Computed values

crystal & space group & system & functional & remark & result \\
\hline
InGaZnO4 in the amorphous state & - & non-defective cell, melt-quench realization 2 & HSE06 ΔSCF on r²SCAN geometries & such values missed their lab check; a learned potential made the glass & change in the site-averaged binding-energy spacing ΔE_B(O 1s − In 3d) on going from crystalline In2O3 to the sample -0.02 eV; change in mean [BE(O 1s) − BE(Ga 2p)] vs. crystalline β-Ga2O3 -0.46 eV; change in the site-averaged binding-energy spacing ΔE_B(O 1s − Zn 2p) on going from crystalline ZnO to the sample -0.49 eV \\
SiCl* + H* → HCl* + Si* on Ir(111) & - & - & RPBE//rev-vdW-DF2 & - & E_a relative to separately adsorbed reactants 1.95 eV \\
the aqueous equilibrium [WO2F3(H2O)]⁻ ⇌ [WO2F3(OH)]²⁻ + H⁺ & - & - & PBE0-D3(BJ)/SMD//B3LYP-D4 with no outer waters and a literature proton hydration energy & the same calculation in ωB97M-V/SMD missed its lab check; the method's mean absolute error on like measurements is 4.1 log units & −log₁₀ K_a (T = 25 °C) 9.0 \\
SiBrI3(ads) on Si-terminated WSi2(112), tetragonal phase & - & - & rev-vdW-DF2 & an adsorbate has partly split; some starts fell apart, so it may be short-lived & adsorption-induced change in zero-point energy -0.02 eV; q_ads (Bader) -0.75 e; work function shift on adsorption at 1 adsorbate per 1.24 nm² 0.22 eV; highest adsorbate normal-mode frequency (harmonic approximation) 341 cm-1 \\
gas-phase dissociative ionization e⁻ + Hf(NMe2)2 → Hf(NMe2)⁺ + NMe2 + 2 e⁻ & - & - & ωB97M-V//ωB97X-D3(BJ) & not checked against measurements & thermochemical threshold E_th(0 K) 9.78 eV \\
clean Cu(111) surface & - & one impact of a neutral 35 eV Ar atom, arriving at 90° to the surface plane, directed at a point 0.1 Å from the highest copper atom, line of approach 0.10 Å from top Cu and 1.36 Å from Cu 2.1 Å down from the top, target at 0 K, depths beneath the host's outermost atom, negative toward the vacuum & r²SCAN molecular dynamics & one trajectory, not a mean & slab kinetic energy at 38.2 fs 19.32 eV; slab kinetic energy at 54.9 fs 22.56 eV; slab kinetic energy at 69.2 fs 15.06 eV; slab kinetic energy at 83.9 fs 16.12 eV; slab kinetic energy at 98.6 fs 12.25 eV; slab kinetic energy at 139.7 fs 8.74 eV \\
layered hexagonal Al0.67Sc0.33N doped with 12.5 cat% In, held flat & - & zero stress, one Al26Sc16In6N48 special quasirandom structure (SQS) & r²SCAN+rVV10 & not checked against measurements & unit-cell parameter a 3.482 Å; lattice constant c 4.381 Å \\
monolayer PtS2 on a polar monolayer of α-In2Se3 & - & 2×2 on √3×√3 cells, rotated by 30°, the polar layer strained to fit, the polar layer's dipole away from PtS2, which lies on its sixfold side & r²SCAN+rVV10 & not checked against measurements & E_b 13.60 meV/Å²; van der Waals gap (distance between facing atomic planes) 3.340 Å; V(top vacuum) − V(bottom vacuum) -1.372 V; Δn_e (polar layer → PtS2) 1.29 ×10¹² cm⁻² \\
the gas-phase reaction cyclo[CH(SiCl3)CHCHCHCH] → cyclo[C(SiCl2)CHCHCHCH] + HCl & - & - & ωB97M-V//PBE0-D3(BJ) & this method missed its lab check on main-group barriers; the saddle lies below the separated products & ΔH‡(298 K), single step 297.3 kJ/mol \\
amorphous Si3N4 with 4.3 NH2 and 4.3 NH per nm² & - & F atom (bonded to Hf; accepting an H bond from N; F-Hf 1.95 Å) of intact adsorbed HfF4, coverage 0.86 per nm² & PBEsol ΔSCF on r²SCAN+rVV10 geometries & not checked against measurements; one small patch, and a learned potential made the glass; the surface is metastable, as it has a lower form & F 1s core-electron binding energy shift (ΔCEBE) relative to F bound to Hf in an isolated HfF4 molecule -3.61 eV \\
aqueous conversion of [Mn(C4H4O6)(H2O)3] (octahedral, sextet, ligand bound by 1 alcohol OH and 2 carboxyl O, protonated at alcohol O and coordinated alcohol O) to [Mn(C4H4O6)(H2O)5] (octahedral, sextet, ligand bound by 1 carboxyl O, protonated at alcohol O ×2) & - & balanced by liquid water; ligand, in any protonation state: L-tartrate & ωB97M-V/SMD//B3LYP-D4 with 12 explicit outer waters and a learned potential's vibrations & not checked against measurements; unsure by about 10 kJ/mol & standard Gibbs energy change at 25 °C 4.0 kJ/mol \\
Si on S's site in free-standing monolayer 1T-HfS2 & - & - & HSE06 & a lower bound, as the guest's own compounds aren't counted; not checked against measurements & formation energy in charge state 0, Hf-rich conditions, with Si in equilibrium with diamond-structure Si 2.60 eV; formation energy in charge state 0, S-rich conditions, with Si in equilibrium with diamond-structure Si 5.26 eV \\
bare Co(0001) & - & S atom (in F4S; bonded to 4 F) of reacted SF6 (split into F4S (on Co) and 2 × F (on Co)), coverage 1.19 per nm² & r²SCAN ΔSCF on r²SCAN+rVV10 geometries & its lab check passed, but had no case like this; other products may be lower & BE(S 2p3/2) relative to the Fermi edge with single-line experimental calibration 168.06 eV \\
amorphous In-Ga-Zn oxide (In:Ga:Zn = 4:2:3) & - & Ga atom (bonded to 4 O; 2.97 Å from the defect) at an O vacancy (charge +2; the missing O was bonded to 3 In; nearest metals In at 2.3 Å, In at 2.4 Å, In at 2.7 Å, Ga at 3.0 Å and Zn at 3.1 Å) & r2SCAN & not checked against measurements; a learned potential made the glass; includes a lasting rearrangement of the glass; without the cell's charged background, about 0.2 eV higher per unit of positive charge; with the core hole its sign may differ & Ga 1s binding energy shift in the initial-state approximation, relative to the Ga mean in the pristine film -0.24 eV; initial-state Ga 1s core-level shift (CLS) from the same atom's binding energy in the pristine structure 0.29 eV \\
α-Al2O3 & R-3c & interstitial Zn, charge +2, no free-carrier scattering, averaged over directions & HSE06 (partly with r²SCAN force constants) + T-matrix and Boltzmann transport & the same calculation in r2SCAN missed its lab check on dopants that give free carriers; the defect's scattering is probably a little low & lattice thermal conductivity at 300 K for a defect concentration of 1 × 10¹⁷ cm⁻³ 37.3 W/m·K; lattice thermal conductivity at 300 K for a defect concentration of 1 × 10¹⁸ cm⁻³ 37.2 W/m·K; lattice thermal conductivity κ_l (300 K, 1e19 defects/cm³) 35.8 W/m·K; lattice thermal conductivity κ_L (300 K, 1e20 defects/cm³) 27.8 W/m·K; lattice thermal conductivity (LTC) with 1 × 10^21 defects/cm^3 at T = 300 K 14.1 W/m·K \\
Au vacancy on Al-terminated P21/m AuAl(001) & - & ideal surface cut, minimum-energy termination, setting with β = 92° & PBEsol & the same calculation in r2SCAN missed its lab check on pure metals' adatoms; its lowest form is Au vacancy plus Al on Au's site plus Au on Al's site; a lower path may exist; may depend on the cell's size; may not be converged with the cell's size; this ideal face wouldn't be stable in equilibrium & activation energy for migration across [010] 1.19 eV; height of the saddle point above the unreconstructed defect for motion across [010] 0.42 eV \\
Zr2Ag & I4/mmm, #139 & after r2SCAN structural relaxation & PBEsol + Boltzmann transport with a constant relaxation time & the same calculation in r2SCAN missed its lab check on Hall coefficients for a constant mean free path; the mean Hall coefficient's sign depends on the scattering that is assumed & low-field Hall coefficient R_0 for H ∥ a at T = 295 K 3.93 ×10⁻¹⁰ m³/C; ordinary weak-field Hall coefficient at 295 K with the field along the c axis (negative for electron-like carriers) 0.726 ×10⁻¹⁰ m³/C; ordinary Hall coefficient R_0 in the weak-field limit at 295 K, averaged over directions (negative for electron-like carriers) 2.87 ×10⁻¹⁰ m³/C \\
the aqueous reaction HF + Si(NH2)2(SiH3)(NHSiH3) → SiH3(NH2) + SiF(NH2)2(SiH3) & - & undissociated molecules at 1 mol/L in pure water, no explicit solvent & PBE0-D3(BJ)/SMD//B3LYP-D4 & checked against only a few measurements; the continuum hydrates HF too weakly & free-energy change ΔG from reactants to products at 25 °C -77.0 kJ/mol \\
amorphous multicomponent oxide with In, Ga and Zn cations in a mole ratio of 1:3:2 & - & Ga atom (bonded to 4 O; 1.73 Å from the defect) at an O vacancy (charge +2; the missing O was bonded to 3 Ga; nearest metals Ga at 1.7 Å, Ga at 1.9 Å, Zn at 3.1 Å, Zn at 3.3 Å and Ga at 3.4 Å) & HSE06 on r²SCAN geometries & such values missed their lab check; a learned potential made the glass; includes a lasting rearrangement of the glass & ⁷¹Ga C_Q 20.3 MHz \\
acid dissociation [Pd(C6H5N3)(H2O)3]²⁺ ⇌ [Pd(C6H4N3)(H2O)3]⁺ + H⁺ in water & - & ligand, in any protonation state: benzotriazole & ωB97M-V/SMD//B3LYP-D4 with 12 explicit outer waters & this method missed its lab check; the method's mean absolute error on like measurements is 1.6 log units & −log₁₀ K_a (T = 25 °C) 4.4; Δ_rG⦵(25 °C) 25.2 kJ/mol \\
SiHOCH(CH2N(CH3)2)(CH3) on NiSi2(111) with Si termination & - & - & optB88-vdW//rev-vdW-DF2 & the same calculation in rev-vdW-DF2 missed its lab check & formation energy against CH4(g), NH3(g), H2O(g), SiH4(g) and H2(g) 2.82 eV \\
amorphous SiO2 with 4.1 OH per nm² & - & tricarbonyl(2,3-dimethylbutadiene)ruthenium adsorbed on a full inhibitor layer of butylphosphonic acid (bound by BuPO3H2 + OH* → PC4H10O3* + H2O; 3.4 per nm²), less one molecule per cell,, 1.45 nm² cell, gas at 10 Pa & transition-state theory on ωB97M-V//r²SCAN+rVV10 & not checked against measurements; one patch of a glass that a learned potential made; the slab has a lower form; with estimated vibrations & log10 θ_eq of the intact molecule at 250 °C, neglecting reactions -6.4 \\
Li3In2 & R-3m, #166 & after r2SCAN structural relaxation & PBEsol & - & ρλ along the a axis at constant λ 15.3 ×10⁻¹⁶ Ω m²; ρ₀λ product along c (constant mean free path approximation) 21.8 ×10⁻¹⁶ Ω m²; ρ_0λ from the directionally averaged conductivity in the constant-mean-free-path approximation 17.0 ×10⁻¹⁶ Ω m² \\
the reaction CNH* → CN* + H* on Al/Ni-terminated NiAl(110) precovered with 6.4 CN per nm² & - & 0.94 nm² cell & optB88-vdW//rev-vdW-DF2 & not checked against measurements; the layer rearranges into a higher form than its reference, and a lower one may exist & ΔE_rxn (species adsorbed separately) 0.23 eV \\